Calculations on Ta3Cr2MoCo3Pt3 (P-1) with GGA-PBEsol yield a formation energy referenced to the Pmmm phases of TaMoCoPt and TaCrCoPt of 7.311 meV atom⁻¹, a Poisson's ratio νH in the Hill approximation of 0.279, a longitudinal acoustic velocity (polycrystalline average) of 5.321 km/s, a polycrystalline shear wave velocity of 2.944 km/s and a ΘD (elastic) of 408.4 K. With GGA-PBEsol, we obtain for Co3CrMo2Pt3Ta3 (P-1) a formation energy referenced to the Pmmm phases of TaMoCoPt and TaCrCoPt of 6.153 meV atom⁻¹, a Poisson's ratio νH in the Hill approximation of 0.282, a longitudinal acoustic velocity (polycrystalline average) of 5.372 km/s, a polycrystalline shear wave velocity of 2.958 km/s and a ΘD (elastic) of 407.6 K.